{"compound": "MgZrO3", "space_group": "R-3", "system": "(0001) surface, slab: large", "method": "the study of adsorption in HSE06 (starting from r2SCAN's structures)", "fluorine adsorption energy calculated with the HSE06 hybrid functional [eV]": 2.023}
{"compound": "orthorhombic CaCd3O4(201) surface", "space_group": "#65", "method": "the study of adsorption in HSE06 (starting from r2SCAN's structures)", "fluorine adsorption energy calculated with the HSE06 hybrid functional [eV]": 1.56}
{"compound": "BaMgO2", "space_group": "Pnma", "system": "(001) surface", "method": "the study of adsorption in HSE06 (starting from r2SCAN's structures)", "fluorine adsorption energy calculated with the HSE06 hybrid functional [eV]": 0.252}
{"compound": "CaFe2O4-type BaLa2O4(100) surface", "method": "the study of adsorption in HSE06 (starting from r2SCAN's structures)", "fluorine adsorption energy calculated with the HSE06 hybrid functional [eV]": 0.088}
{"compound": "CaC2-type barium peroxide(001) surface", "method": "the study of adsorption in HSE06 (starting from r2SCAN's structures)", "fluorine adsorption energy calculated with the HSE06 hybrid functional [eV]": 0.71}